## iridium oxide (space group P4₂/mnm), migration of the Pt interstitial
DFT (r2SCAN) results
remark: a structure wasn't relaxed in its final electronic state
Bader charge on Pt at the saddle point: 0.65 e
μ(Pt) at the transition state: 0 μ_B
relaxation volume at the saddle point: 13.7 Å3
closest Pt-O contact in the saddle-point configuration: 2.03 angstrom
closest Pt-Ir contact in the saddle-point configuration: 2.47 angstrom

## AlSc (space group Pm3̄m), Pt_Sc
DFT (r2SCAN) results
partial charge on platinum from Bader analysis: -3.16 e
atomic magnetic moment of platinum: 0 μ_B
relaxation volume: -7.0 Å3
shortest Pt-Al interatomic distance: 2.66 angstrom
shortest Pt-Sc interatomic distance: 3.37 angstrom